tetragonal barium copper sulfide fluoride (P4/nmm) was studied in HSE06 hybrid DFT, where its theoretical band gap equals 2.8 eV. Experimentally, BaCuSF (P4/nmm) has a band gap of 3.2 eV (298 K, bulk sample, undoped).